## amorphous SiO<sub>2</sub> (densified), one CO molecule, most stable site in a single supercell, center 2.42 Å from the nearest unperturbed host atom, shortest guest–host distance d(C–O) = 2.60 Å
rev-vdW-DF2 on r2SCAN+rVV10 geometries results
remark: not checked against measurements; the glass is a bond-switching model
incorporation energy E<sub>inc</sub> (free-gas reference, negative means bound): 0.37 eV

## beta-Si<sub>3</sub>N<sub>4</sub> (No. 176), substitutional As on the Si site (As<sub>Si</sub>), charge state -1, As relaxed off-center, resembling an interstitial–vacancy pair
HSE06 results
remark: its small supercell probably lowers the symmetry
shortest As–N distance among the neighbors of As and of its initial site: 1.86 Å
As–N stretching force constant for the nearest N among the neighbors of As and of its initial site: 13.4 eV/Å²
distance r(As–N) for the 2nd to 3rd nearest of the N atoms adjacent to As or to its site before relaxation: 1.90 Å
As–N stretching force constant for the 2nd to 3rd nearest N atoms among the neighbors of As and of its initial site: 11.2 eV/Å²
interatomic distance between As and the 4th nearest of the nitrogen atoms neighboring it or its starting position: 3.33 Å
k<sub>stretch</sub>(As–N) for the 4th closest N to As among those adjacent to it or to its initial site: -0.9 eV/Å²

## amorphous InGaZnO4 with 6.9 OH per nm², surface Ga atom (bonded to 4 O, and to N of the adsorbate; 2.3 Å below the adsorbate-free surface's top heavy atom) beside intact adsorbed NH3, coverage 0.86 per nm²
r2SCAN ΔSCF on r2SCAN+rVV10 geometries results
remark: its lab check passed, but had no case like this; one small patch, and a learned potential made the glass; the surface is metastable, as it has a lower form
Ga 2p3/2 binding energy shift relative to the substrate peak: 0.51 eV
initial-state contribution to the Ga 2p3/2 core-level shift relative to the substrate peak: 0.26 eV
final-state component of the Ga 2p3/2 CLS (referenced to the substrate line): 0.25 eV

## O-transfer step from adsorbed WO<sub>2</sub>Br<sub>2</sub> to the W(110) surface, WO<sub>2</sub>Br<sub>2</sub>* → WOBr<sub>2</sub>* + O*
r2SCAN+rVV10//rev-vdW-DF2 results
remark: the same calculation in rev-vdW-DF2 missed its lab check; the barrier may be far too high, as the path may not begin at the reactant's lowest pose; no saddle, as the path falls straight to the products; further bonds break past the saddle
maximum energy along the proposed reaction path, relative to the gas-phase reactant: -4.83 eV

## bare NiAl(110), surface Ni atom (bonded to 6 Al and 4 Ni, and to 2 O of the adsorbate; 0.2 Å below the adsorbate-free surface's top heavy atom) beside reacted O3 (split into 3 × O (on Al and Ni)), coverage 1.08 per nm²
r2SCAN+rVV10 results
remark: other products may be lower
shortest Ni-Al bond distance: 2.35 Å
largest bonded Ni–Al distance: 2.66 Å
d<sub>min</sub>(Ni–Ni): 2.71 Å
longest Ni-Ni bond distance: 2.97 Å
shortest Ni–O bond length to the adsorbate: 1.99 Å
maximum Ni–O bond distance to the adsorbate: 2.02 Å

## O<sub>3</sub> on hydroxylated m-HfO<sub>2</sub>(-111) (2.3 terminal OH, 2.3 bridging OH, 2.3 H<sub>2</sub>O per nm²), adsorbed without dissociation, 0.76/nm²
r2SCAN+rVV10 results
remark: not checked against measurements
binding energy to the surface (negative if bound): -0.88 eV

## P21/c ZrO<sub>2</sub> with 3.12% of the cations replaced by Ce, zero stress, one Zr<sub>31</sub>CeO<sub>64</sub> special quasirandom structure (SQS)
LDA results
remark: not checked against measurements
relative energy with respect to the ferroelectric Pca2_1 phase: -32.6 meV per formula unit

## CH<sub>3</sub>F on Si(111) terminated by one H atom per surface Si atom, adsorbed without dissociation, 0.87/nm²
RPBE-D3//r2SCAN+rVV10 results
remark: not checked against measurements
binding energy to the surface (negative if bound): -0.12 eV

## (110) face of rutile TiO<sub>2</sub> without adsorbates, reaction Ti(HCOO)3* + HCOOH(g) → Ti(HCOO)4* + H* (on O) at a top Ti atom (originally bonded to 5 O), lateral cell area of 1.15 nm²
ωB97M-V//r2SCAN+rVV10 results
remark: not checked against measurements; a state may be metastable; sensitive to the slab's thickness
reaction energy of the ligand's uptake: -0.98 eV

## Ru(0001)-(2×2) with 0.25 ML of O in hcp sites, surface Ru atom (bonded to 9 Ru, and to N of the adsorbate; 1.2 Å below the adsorbate-free surface's top heavy atom) beside intact adsorbed N2, at a coverage of 0.99/nm²
r2SCAN+rVV10 results
d<sub>min</sub>(Ru–Ru): 2.62 Å
longest Ru-Ru bond distance: 2.71 Å
interatomic distance of the Ru-N bond (substrate to adsorbate): 1.99 Å

## Zn_Ni in NiSi(111) (Ni/Si-terminated, site depth 0.3 Å), Zn relaxes to an off-site position, axes chosen so that b < a < c
RPBE on rescaled rev-vdW-DF2 geometries results
remark: the same calculation in rev-vdW-DF2 missed its lab check on pure metals
substitution energy of Zn for Ni relative to solid Zn and ferromagnetic bulk Ni: 0.87 eV
E<sub>segr</sub> from a like site at 4.0 Å depth to this site (negative if exothermic): -1.12 eV

## wurtzite-type GaN with scandium on 16.7% of the cation sites, segregated to every second (0001) plane, σ = 0, Ga<sub>40</sub>Sc<sub>8</sub>N<sub>48</sub> supercell, monodomain
LDA results
remark: the same calculation in r2SCAN+rVV10 missed its lab check
piezo coefficient d33: 5.1 pm/V
piezo coefficient d31: -2.3 pm/V
piezo coefficient d15: -4.0 pm/V
d<sub>33</sub>,f of a substrate-clamped film along the c axis: 3.41 pm/V

## the aqueous reaction SiF3(NH2) + H2O → NH3 + SiF3(OH), undissociated molecules at 1 mol/L in pure water, no explicit solvent
r2SCAN-D4/SMD//B3LYP-D4 results
remark: checked against only a few measurements
ΔG<sub>rxn</sub> at 25 °C: -34.6 kJ mol⁻¹

## TiSi (No. 62), free-standing 0.33 nm thick (100) film, 4 atomic layers thick, terminated on each side by Ti 0.86 Å above the next Si plane before relaxation, current in the [001] direction at 300 K
r²SCAN results
remark: not checked against measurements; very sensitive to the Fermi level
ballistic conductance normalised to width: 0.910 G₀/nm
ballistic conductance normalised to cross-sectional area: 0.217 ×10¹⁵ S/m²
ballistic conductance per unit area normalised by its bulk value: 0.934
σ/σ<sub>bulk</sub> in the constant relaxation time approximation with τ = τ<sub>bulk</sub>: 0.709

## surface reaction Co(CO)<sub>3</sub>(NO)(ad) → Co(CO)<sub>3</sub>(ad) + NO(ad) on Si-terminated CoSi<sub>2</sub>(111) after deposition of 16.1 Si atoms/nm², simulation cell of 1.12 nm² in the surface plane
RPBE//rev-vdW-DF2 results
reverse E<sub>a</sub> relative to isolated adsorbed products: 0.35 eV
transition-state level on the energy profile, with the gas-phase reactant as zero: 1.47 eV

## clean molybdenum (110) surface, reaction MoCl5 → MoCl4* + Cl* at a full inhibitor layer of acetic acid (bound by AcOH → C2H3O* + O* + ½ H2; 3.9 per nm²), 10 Pa gas pressure, 1.54 nm² cell
transition-state theory on optB88-vdW//r2SCAN+rVV10 results
remark: not checked against measurements; from a constrained structure, not a true saddle; with estimated vibrations
log10 of the net rate per site in s⁻¹ at 250 °C, ignoring competing reactions: 4.1
log10 of the net rate per site in s⁻¹ at 400 °C, ignoring competing reactions: 4.1
log10 of the net rate per site in s⁻¹ at 550 °C, ignoring competing reactions: 2.6

## dipolar dissociation (DD) channel e⁻ + ZrCl<sub>3</sub>(O<sub>2</sub>CH) → Cl⁻ + [ZrCl<sub>2</sub>(O<sub>2</sub>CH)]⁺ + e⁻ (gas phase)
B2GP-PLYP-D3(BJ)//ωB97X-D3(BJ) results
remark: not checked against measurements
thermodynamic threshold energy at 0 K: 8.26 eV

## Ti at the coincidence interface of Cu(111) with β-Si3N4(0001), one solute atom per 0.50 nm², matched at 9:1 surface cells, rotated by 0°, Si3N4 strained by -0.3% and -0.3%
RPBE results
remark: the same calculation in r2SCAN missed its lab check; an idealized interface, with no sites tried inside the Si3N4; the conductor would break within itself first; the fracture surfaces are metastable
Rice-Wang change in work of separation per solute atom, solute on the Cu fracture surface (negative if embrittling): 0.87 eV

## reaction Ir(MeCp)(cod)* → Ir(cyclo[C(CH2)CHCHCHCH])(cod)* + H* on Ir(211), cod: 1,5-cyclooctadiene
r2SCAN+rVV10//rev-vdW-DF2 results
remark: this method puts whole depositions too far uphill
energy change of the surface reaction, each species adsorbed on its own: -1.21 eV

## adsorbate-free Cu(111), C atom (bonded to 3 H and N; one of 3 alike) of intact adsorbed NMe3, at a coverage of 1.14/nm²
PBEsol ΔSCF on r2SCAN+rVV10 geometries results
remark: not checked against measurements
core-level C 1s binding-energy shift (relative to C bonded to 3 H and N in gaseous NMe3, after adding the adsorbate-free surface's work function): -0.78 eV

## unsupported monoclinic θ-Al<sub>2</sub>O<sub>3</sub>(001) film (C2/m, 6 cation layers), indexed on a 11.8 × 2.9 × 5.6 Å cell, 2×1 cell, with 1 × (O added as a peroxide) on each face per 34 Å² cell
r2SCAN+rVV10 results
remark: not checked against measurements; the k-mesh can miss a band edge
E<sub>vac</sub> − E<sub>CBM</sub>(bulk) averaged over both faces: 2.03 eV

## Cu<sub>3</sub>Al (No. 59), jump of one host Cu atom into a neighboring Cu vacancy, hop between symmetry-related 4e Cu sites 2.56 Å apart, Δr = (-0.5, 0, -0.33) in crystal coordinates, a < b setting
RPBE results
remark: not checked against measurements
saddle-point energy relative to the initial state: 0.70 eV

## bare Co(0001), C atom (in C7H10Pt; bonded to 3 C and Pt) of reacted Pt(MeCp)Me3 (split into C7H10Pt (on Co) and 2 × CH3 (on Co)), coverage 1.19 per nm²
PBEsol ΔSCF on r2SCAN+rVV10 geometries results
remark: not checked against measurements; other products may be lower
core-level C 1s binding-energy shift (relative to C bonded to 3 C and Pt in gaseous Pt(MeCp)Me3, after adding the adsorbate-free surface's work function): -1.18 eV

## Al<sub>3</sub>Ni (No. 62), randomly placed Ni vacancies, c = 6.2/100 per lattice site, or 25% relative to Ni sites only, static ions, directional average
LDA + Kubo-Greenwood on PBEsol geometries results
remark: not checked against measurements
electrical resistivity in the T → 0 limit: 31.2 μΩ cm
ρ<sub>res</sub>/c (c = defect concentration): 5.0 μΩ cm per % of sites